At the HSE06 level, a Ta_Al center in wurtzite aluminum nitride (charge 0, spin 1, about C3v symmetry, nucleus: N with 3 Al at 1.86 to 1.89 Å and 1 Ta at 2.04 Å, 2.04 Å from the atom with the most spin, mean of 3 alike) shows a site-projected net spin of p character (PAW sphere) of 0.013 electrons.
According to RPBE, a single Bi atom adsorbed on Rh(111) (remark: the same calculation in r2SCAN+rVV10 missed its lab check on metal adatoms) has an adsorption energy relative to the free atom (negative = bound) of -3.630 eV.
At the PBEsol level, the band of the symmetric C-H stretch of CH2 bonded to C and Zn (one mode per cell) at the reacting site before the step ZnEt* → Zn* + Et* (earlier: ZnEt2 dissociates at its bond to Et) on uncovered (111) face of iridium (1.0 nm² supercell) (remark: not checked against measurements) shows an infrared band strength per cell for out-of-plane polarisation of 0.9 km/mol.
At the r2SCAN+rVV10 level, polar orthorhombic Hf0.5Zr0.5O2 (space group Pca2_1) with 12.5% of the cations replaced by Sc and 6.25% by Mo (no applied stress, Hf13Zr13Sc4Mo2O64 quasirandom supercell (one configuration), homogeneous reversal via polar-spacer layer interchange) (remark: another path to the same state is lower) shows a volume per cation at the transition state of 35.46 Å3 and a calculated band gap E_g (at the transition state) of 2.43 eV.
At the LAK on r2SCAN geometries level, an O atom (bonded to 4 Zn; 2.59 Å from the defect) at interstitial H (charge -1; as H on metal; nearest metals Zn at 1.8 Å, Ga at 1.8 Å, Zn at 2.2 Å, Zn at 2.5 Å and Zn at 2.7 Å) in amorphous 1:1:4 indium-gallium-zinc oxide (remark: such values missed their lab check; a learned potential made the glass; usually not the lowest form at this charge) shows a ¹⁷O C_Q of 1.66 MHz.
According to HSE06, the Zn_Al–Cl_O complex in α-alumina (charge +1, spin 1/2, about C1 symmetry, nucleus: O with 3 Al at 1.87 to 2.03 Å, with the most spin) has a principal component of A(¹⁷O) with the smallest absolute value of 63.1 MHz, a ¹⁷O HFC principal value A_ii (second largest in magnitude) of 63.5 MHz, a ¹⁷O principal hyperfine coupling constant (largest in magnitude) of -284 MHz and a core contribution to the ¹⁷O Fermi contact term of 97.8 MHz.
At the r2SCAN on r2SCAN+rVV10 geometries level, an Al atom (in C4H10AlO; bonded to O and C, and to 2 O of the surface) of the adsorbed product of the step O-H* + AlMe2(OiPr) → O-AlMe(OiPr)* + CH4 on hydroxylated hexagonal La2O3(0001), with 10.0 OH per nm² (coverage 0.83 per nm²) (remark: one of several forms of this termination; the surface is metastable, as it has a lower form; the product may have lower forms) shows a ground-state q_Bader(Al) of 2.41 e.
At the r2SCAN with semicore states level, a Zn atom (bonded to 4 O at 1.93 to 2.01 Å) (the higher in coupling of 2 such) in amorphous In-Zn-O with In:Zn = 1:5 (melt-quench model no. 4, without defects) (remark: such values missed their lab check; a learned potential made the glass) shows a ⁶⁷Zn quadrupolar coupling constant C_Q of 6.5 MHz.
At the r2SCAN+rVV10 level, tetragonal SrTiO3(001) with a SrO top layer, originally bare, after O-to-Br substitution of 2.5 O per nm² at 2 Br per replaced O (surface unit cell of 1.21 nm²) (remark: a rebuilt layer, which a real surface needn't reach; from a provisional projection) shows an average ICOHP of the intact Sr–O back bonds before surface modification (lifted surface Sr bonded to 4 added Br) of -0.74 eV and a mean ICOHP of unbroken Sr–O backbonds after surface modification (lifted surface Sr bound to 4 added Br) of -1.04 eV.
At the HSE06 at r2SCAN's lattice level, the Zn_Ga–Si_Ga complex in beta-gallium oxide (C2/m, #12) (charge 0, at a 4-fold site of Ga, C1 symmetry, local vibrational mode: the 3rd highest of 4, mainly a stretch of O-Si) (remark: its lab check passed, but had no case like this; may lie within the host's longitudinal optical band) shows a wave number within the harmonic approximation of 865 cm-1.
According to RPBE, Mo substituting for Al at the Σ9 (221)[1-10] symmetric tilt grain boundary in CsCl-type NiAl (one impurity atom per 0.74 nm²) (remark: not checked against measurements; the cut leaves faces that lie above the crystal's plain ones) has a change in ideal work of separation per segregant atom, Rice-Wang thermodynamic model, segregant at its most favourable site on either fracture surface (negative if embrittling) of 0.11 eV.
At the r²SCAN level, a K_Ga center in wurtzite gallium nitride (charge state -2) (remark: such values missed their lab check, which had only other elements) shows an initial-state Ga 2p core-level binding energy shift relative to the pristine crystal, averaged over 8 atoms at 3.2 Å from the defect center (lower value of 2 inequivalent site types at that distance) of -0.92 eV and a mean Ga 2p BE shift vs. defect-free bulk in the initial-state approximation (3 atoms 3.2 Å from the defect centre, higher-valued of 2 groups at this distance) of -0.84 eV.
At the transition-state theory on r2SCAN on r2SCAN+rVV10 geometries level, one triplet O2 molecule in TiO2 with an amorphous structure (remark: not checked against measurements; a learned potential made the glass; the search can miss sites where the gas takes an electron or reacts; uncertain by an order of magnitude or more; a real film may be far more permeable; in some cells what the saddle joins is unconfirmed, or the gas is partly an ion, which semilocal DFT favours, or some of the gas's spin passes to the glass, or the barrier is only a lower bound for its path, or a lower path may be missing, or the top is approximate, as no saddle converged) shows a 5-cell median of log₁₀ permeability at 25 °C in the dilute limit, with permeability in mol·m/(m²·s·Pa) of -76.0, a 5-cell median of log₁₀ permeability at 200 °C in the dilute limit, with permeability in mol·m/(m²·s·Pa) of -53.7 and a 5-cell median of log₁₀ permeability at 400 °C in the dilute limit, with permeability in mol·m/(m²·s·Pa) of -42.3.
According to ωB97M-V//ωB97X-D3(BJ), gaseous GeH3(hmds) (name: (bis(trimethylsilyl)amino)germane) has a positive-ion energy change on relaxing from the neutral's geometry of -0.54 eV.
At the PBE0-D3(BJ)/SMD//B3LYP-D4 level, the aqueous-phase reaction GeH(SiH3)2-OH + OH⁻ breaking the Ge-O bond (cluster model of SiGe) (with 3 extra explicit water molecules and 1 M etchant, via an associative route) (remark: this method missed its lab check; the change with temperature is unreliable) shows a log₁₀(k_TST/s⁻¹) per bond (80 °C, [etchant] = 1 M) of 5.2.
According to optB86b-vdW on r2SCAN geometries, Ca diffusion by exchange with a vacancy in RuAl (ruthenium aluminide) (Pm-3m, #221) (at an Al lattice site with a paired Al vacancy, rich limits bounded by the pure elements or by spontaneously forming vacancies, no competing compounds included) (remark: the same calculation in r2SCAN missed its lab check; an upper bound; the vacancy wasn't relaxed in its final electronic state; diffusion in real samples may be far faster) has an activation energy for diffusion including vacancy formation in the ruthenium-rich limit of 5.26 eV and an activation energy for diffusion including vacancy formation in the aluminum-rich limit of 6.51 eV.
At the PBE0-D3(BJ)/SMD//B3LYP-D4 level, OH⁻ attack on a GeH2(SiH3)-SiH3 cluster representing SiGe with Ge–Si bond rupture in aqueous medium (1 M etchant, +2 explicit H2O, direct reaction, no adduct formed) (remark: this method missed its lab check; the change with temperature is unreliable; ωB97M-V's barriers for Ge and SiGe are far above those from measured etch rates) shows a log₁₀(k_TST/s⁻¹) per bond (80 °C, [etchant] = 1 M) of -3.5.
At the HSE06 on r2SCAN geometries level, Mg on an interstitial site at the Shockley partial with a 90° angle between Burgers vector and dislocation line in Si (silicon) (Fd-3m, #227) (Burgers vector 1/6⟨112⟩, line along ⟨110⟩, glide plane (111), core structure: glide set, with the single-period reconstruction, one defect per 15.4 Å of line) (remark: the same calculation in r2SCAN missed its lab check; the clean core has a lower form, which was corrected for) shows a binding energy to the dislocation (positive = attractive) for a mid-gap Fermi level, charge state +1 at the core and +2 in the bulk of 0.83 eV, a segregation energy to the dislocation for charge state +2, sign chosen so that positive means attraction of 0.70 eV and a segregation energy to the dislocation for charge state +1, sign chosen so that positive means attraction of 1.18 eV.
At the r2SCAN ΔSCF on r2SCAN+rVV10 geometries level, a surface Ge atom (bonded to 3 Ge, and to S of the adsorbate; 0.5 Å below the adsorbate-free surface's top heavy atom) beside the adsorbed product of the step H2S → SH* + H* (H2S dissociates at a bond to H) on clean Ge(100)-p(2×2) with buckled dimers (coverage 0.78 × 10¹⁴ cm⁻²) (remark: its lab check passed, but had no case like this; a 3p hole stands in for the 3d one; the product may have lower forms) shows a Ge 3d5/2 core-level binding energy (CLBE, from the surface's pre-adsorption vacuum level, aligned to one measured peak) of 34.02 eV, a ΔBE(Ge 3d5/2) vs. the substrate peak of 0.22 eV, a Ge 3d5/2 initial-state shift vs. the substrate line of 0.07 eV and a final-state contribution to the Ge 3d5/2 core-level shift relative to the substrate peak of 0.15 eV.
At the r2SCAN+rVV10 level, the reaction Si-H* + SiH3(NiPr2) → Si-SiH3* + HNiPr2 (ligand exchange on a hydrogen-ended surface) on 4H-SiC(0001), with one H on each top Si atom (0.98 nm² cell) (remark: not checked against measurements; a lower path may exist; on the hexagonally stacked one of this polytype's two terraces) shows an activation energy from the adsorbed state of 2.00 eV, an energy of the transition state with respect to the infinitely separated reactants of 1.56 eV, a ΔE‡_rev (adsorbed products → TS) of 1.56 eV and an effective activation barrier E_eff (maximum height of any state above any preceding state, desorption included) of 2.00 eV.
According to LAK on r2SCAN geometries, an O atom (bonded to 1 In, 2 Ga and 1 Zn; 2.91 Å from the defect) at an O vacancy (charge +2; the missing O was bonded to 3 Ga and 1 Zn; nearest metals Ga at 2.1 Å, Ga at 2.3 Å, Ga at 2.3 Å, Zn at 2.4 Å and Ga at 3.0 Å) in amorphous In-Ga-Zn oxide (In:Ga:Zn = 1:3:2) (remark: such values missed their lab check; a learned potential made the glass) has a ¹⁷O C_Q of -2.10 MHz.
At the r²SCAN level, an In atom (bonded to 6 O; 3.47 Å from the defect) at an O vacancy holding one H (charge -1; as H on metal; the missing O was bonded to 1 In and 3 Ga; nearest metals Ga at 1.4 Å, Ga at 2.0 Å, Ga at 2.3 Å, In at 3.1 Å and Ga at 3.3 Å) in amorphous In-Ga-O with In:Ga = 1:2 (remark: such values missed their lab check, which had only other elements; a learned potential made the glass; metals trap two of the electrons, and in HSE06 such forms are almost never as stable as charge +1) shows a QCC C_Q for In-115 of -213 MHz and a η (EFG) of 0.22.
According to r²SCAN, a V_Al^× center in OsAl intermetallic (Pm-3m, #221) (remark: not checked against measurements; the vacancy reconstructs) has a formation energy referenced to bulk Al of 3.09 eV.
According to HSE06, a Li_Mg center in magnesium aluminate spinel has an off-centre displacement of the Li atom at charge +1 of 0.27 angstrom.
According to HSE06, an O vacancy with added H near the interface of amorphous HfO2 on amorphous SiO2 (2.7 Å into the amorphous HfO2 from interface 1) (remark: one site in one model; includes a wider rearrangement of the stack; not checked against measurements) has a binding energy of H relative to a free H atom (positive if bound), Fermi level at the CBM of amorphous HfO2 of 4.03 eV.
At the harmonic transition-state theory on rev-vdW-DF2 level, the elementary step MoF5(ads) + H(ads) → MoF4(ads) + HF(ads) on tetragonal MoSi2(110) (Mo/Si termination) (remark: this method missed its lab check on barriers) shows a log10 of the forward rate constant in s⁻¹ at 200 °C, per site at unit coverages of -2.9, a log10 of the forward rate constant in s⁻¹ at 300 °C, per site at unit coverages of -0.2, a log10 of the forward rate constant in s⁻¹ at 400 °C, per site at unit coverages of 1.7 and a common logarithm of the rate constant of the back reaction in s⁻¹ per site, at 300 °C and unit coverages of 2.2.
According to LAK on r2SCAN geometries, an O atom (bonded to 3 Ga; 2.43 Å from the defect) at an O vacancy holding two H (charge +2; as one H on metal and a hydroxyl; the missing O was bonded to 2 Ga and 2 Zn; nearest metals Ga at 1.9 Å, Zn at 1.9 Å, Ga at 2.4 Å, Zn at 2.5 Å and Zn at 3.3 Å) in amorphous Ga-Zn-O with Ga:Zn = 2:1 (remark: such values missed their lab check; a learned potential made the glass) has a ¹⁷O C_Q of 4.38 MHz.
According to RPBE//rev-vdW-DF2, the reaction AlH2(Me-amd)* → AlH(Me-amd)* + H* on Co(0001) (Me-amd: N,N'-dimethylacetamidinate) (remark: this method puts whole depositions too far uphill) has a reaction energy for separately adsorbed reactants and products of -1.50 eV.
At the r2SCAN+rVV10 level, an Au_Sb center in orthorhombic antimony selenide (Pnma, #62) (at the 4c position, 6 × Se at ⟨d⟩ = 2.95 Å) shows a d_NN(Au–Se) at q = -2 of 2.47 angstrom and an off-centre displacement of the Au atom at charge -2 of 1.70 angstrom.
At the HSE06 on r2SCAN+rVV10 geometries level, a CuInP2S6-type monolayer of AgGaP2S6 (relaxed from a polar start) (remark: not checked against measurements; it has no polar well) shows a vacuum-to-vacuum electrostatic potential step (top minus bottom) of 0.000 V.
At the HSE06 on r2SCAN geometries level, an O atom (bonded to 1 In and 3 Zn; 3.18 Å from the defect) at an O vacancy holding two H (charge 0; as two H on metals; the missing O was bonded to 2 In and 2 Zn; nearest metals Zn at 1.9 Å, In at 2.4 Å, Zn at 2.6 Å, In at 2.8 Å and Zn at 3.0 Å) in amorphous In-Zn-O with In:Zn = 1:2 (remark: such values missed their lab check; a learned potential made the glass) shows a ¹⁷O C_Q of -2.53 MHz.
According to LAK on r2SCAN geometries, an O atom (bonded to 4 In; 2.48 Å from the defect) at an O vacancy (charge 0; the missing O was bonded to 4 In; nearest metals In at 1.4 Å, In at 2.1 Å, In at 2.2 Å, In at 2.5 Å and In at 3.8 Å) in amorphous 10:1:1 indium-gallium-zinc oxide (remark: such values missed their lab check; a learned potential made the glass; it may ionize in a larger cell) has a ¹⁷O C_Q of -1.72 MHz.